Calculated properties

compound & space group & functional & number of 2p electrons per nitrogen atom in filled states & normalized first moment of the occupied N 2p projected density of states about E_F [eV] \\
\hline
orthorhombic Sc₃AsN & Cmcm & r2SCAN & 4.2 & -4.01 \\